First-principles data

Crystal	Space group	System	Theory	Remark	Result
C$_3$H$_6$N$_8$O$_6$	P$\bar{1}$	pressurized to 2 GPa	r2SCAN+rVV10	doubtful	directionally averaged hole effective mass (harmonic mean) 3.944 m₀
2H delafossite YCuO$_2$	-	(10$\bar{1}$0) biaxial strain, ε = -1.2%	MVS	doubtful	directionally averaged hole effective mass (harmonic mean) 1.781 m₀
HgZn$_4$Te$_5$	R3m	-	WC	-	directionally averaged hole effective mass (harmonic mean) 0.170 m₀
CuSiAsS	R3m	-	LAK	-	directionally averaged hole effective mass (harmonic mean) 0.452 m₀; median optical transition energy 4.524 eV
BeHgZn2S4	R3m	-	r²SCAN	-	directionally averaged hole effective mass (harmonic mean) 0.538 m₀
MgB$_4$	Pnma	+3.6% (001) biaxial strain, out-of-plane dimension fixed	mBJ	-	directionally averaged hole effective mass (harmonic mean) 0.207 m₀
Ca$_4$GaTaO$_8$	Cmmm	-	r²SCAN	doubtful	directionally averaged hole effective mass (harmonic mean) 1.508 m₀
Cs4K2SbP	P-6m2	+2% uniaxial strain along [0001]	PBEsol	doubtful: the gap is so narrow that the bands may be inverted	directionally averaged hole effective mass (harmonic mean) 1.395 m₀